Within HSE06-D3(BJ)//r2SCAN+rVV10, trichloro(cyclopentadienyl)hafnium adsorbed on a full inhibitor layer of bis(dimethylamino)dimethylsilane (bound by SiMe2(NMe2)2 + H* → SiC4H12N* + C2H7N; 2.1 per nm²) on a-SiO2 with an OH site density of 4.1 sites/nm² (1.45 nm² cell) (remark: not checked against measurements; one patch of a glass that a learned potential made; the slab has a lower form) is found to have a molecular adsorption energy (negative if bound) of -0.86 eV.

MoSi2 (I4/mmm) (C11b structure, in compression along [001], other stresses relaxed) was studied in r2SCAN, where its transverse strain perpendicular to the loading direction and to [100] at 12% compressive strain equals 2.9 %, its transverse strain perpendicular to the loading direction and to [100] at 14% compressive strain equals 3.7 % and its transverse strain perpendicular to the loading direction and to [100] at 16% compressive strain equals 4.8 %.

Within ωB97M-V//ωB97X-D3(BJ), gaseous WCl2Br2 (name: dibromodichlorotungsten) is found to have an energy of the optimised cation relative to the vertically ionised molecule of -0.23 eV and a ΔE_relax (anion, neutral geometry → anion geometry) of -0.70 eV.

Within harmonic transition-state theory on optB88-vdW//rev-vdW-DF2, the reaction Ni(acac)2* → Ni(CH3C(O)CC(CH3)O)(acac)* + H* on Al/Ni-terminated NiAl(110) precovered with 12.2 Al per nm² (1.64 nm² cell, acac: acetylacetonate) (remark: the same calculation in rev-vdW-DF2 missed its lab check on clean surfaces' barriers; an adsorbed state may be short-lived; may be too fast, as any rise to the separated fragments isn't counted) is found to have a log10 k_fwd (s⁻¹) at 200 °C of 0.5, a log10 k_fwd (s⁻¹) at 300 °C of 2.7 and a log10 k_fwd (s⁻¹) at 400 °C of 4.3.

An O atom (neighbours Ga at 1.90 Å (which has 4 O), Ga at 1.95 Å (4 O), Zn at 2.11 Å (4 O), In at 2.27 Å (6 O)) in low-density a-InGaZnO4 model with ρ = 5.24 g·cm⁻³ (defect-free, quenched sample 6) was studied in r2SCAN ΔSCF (remark: not checked against measurements; a learned potential made the glass), where its O 1s chemical shift in binding energy, referenced to the average of all O sites in the defect-free film equals 0.83 eV.

the magnesium–rubidium neutral-atom pair in isolation (lowest electronic state found, relative to the separate atoms) was studied in scalar-relativistic LDA (remark: not checked against measurements), where its interaction energy at a separation of 1.1 Å equals 65.74 eV, its interaction energy at a separation of 1.2 Å equals 46.82 eV, its interaction energy at a separation of 1.3 Å equals 33.32 eV, its interaction energy at a separation of 1.4 Å equals 23.79 eV, its interaction energy at a separation of 1.5 Å equals 17.15 eV and its interaction energy at a separation of 1.6 Å equals 12.55 eV.

Within ωB97X-D3(BJ), gaseous ScFCl2⁺ (doublet, cation of: dichlorofluoroscandium) is found to have a Hirshfeld atomic charge of Sc of 1.07 e, a Hirshfeld atomic charge of F of -0.22 e, a charge on each chlorine atom by Hirshfeld partitioning of 0.08 e, a net Hirshfeld spin population at the Sc site of 0.00, a net Hirshfeld spin population at the F site of 0.00 and a Hirshfeld spin population on each Cl atom of 0.50.

Within r2SCAN-D4/SMD//B3LYP-D4, the aqueous cleavage of the Si-O bond of SiH-O at a corner of the cage Si4O6, whose other corners bear H (a cluster model of hydrogen silsesquioxane) by HF with H3O⁺ (3 further explicit waters, etchant at 1 mol/L, its parts already together, associative path) (remark: this method missed its lab check; the change with temperature is unreliable) is found to have a log10(k_Eyring/s⁻¹) per bond at 80 °C with 1 mol/L pre-associated etchant of 5.1.